Within r²SCAN, a (110) surface slab of AlCoVTi (~8 Å thick, outermost Al replaced by Mg) (remark: doubtful) is found to have a work function of 3.41 eV.

The (001) facet of BeCsF₃ (P2₁2₁2₁) (19.4 Å thick layer) was studied in HISS, where its electron affinity equals 0.40 eV.

Within r²SCAN, Pd₂AsTe (P2₁/c) is found to have a density of states within about 0.4 eV of the Fermi level of 0.450 states/eV per atom.

A neutral Au vacancy in Ta4AuSiC2 (P-6m2) (32-atom cell) was studied in HSEsol, where its density of states within about 0.4 eV of the Fermi level equals 0.357 states/eV per atom.

Within rVV10, a 2D sheet of SnCu₂Cl₆ (R3) (2L) is found to have a cleavage energy of 0.31 J/m².

The neutral V_{Rh} defect in a sheet of RhTeBr (36 atoms per supercell) was studied in r²SCAN (remark: doubtful), where its work function equals 5.74 eV.

Within PET-MAD-S 1.6 (machine-learned potential), Zn₃PdRh₂ (P4/mmm) is found to have a formation energy of -0.53 eV per atom.

ScTiSi (P4/nmm) was studied in optPBE-vdW, where its elastic constant C33 equals 212.8 GPa, its elastic constant C44 equals 60.87 GPa and its Poisson's ratio (Hill average) equals 0.280.

The neutral In_{Pt} defect in In₃PtSc₄ (P4/mmm) (32 atoms per supercell) was studied in TM, where its density of states within about 0.4 eV of the Fermi level equals 0.830 states/eV per atom.

The neutral V_{O} defect (site 4 of 6) in Ta₃LaO₉ (Pnma) (52 atoms per supercell) was studied in AM05, where its theoretical widest gap near the Fermi level equals 2.388 eV and its theoretical gap between filled and empty levels equals 0.139 eV. Measurements on undoped Ta3LaO9 (perovskite) find a band gap of 3.87 eV.

The (110) facet of BiZrHf (I4mm) (7.9 Å thick layer) was studied in r²SCAN, where its surface energy equals 1.25 J/m².

The (100) facet of Al₃Pt (Pnma) (6.8 Å thick layer) was studied in HSE12s, where its theoretical band gap equals 0.00 eV.